DFT results

With r²SCAN, we obtain for a (11-20) slab of Li2UN2 (P-3m1) (8.6-Å-thick slab) a computed band gap of 0.00 eV.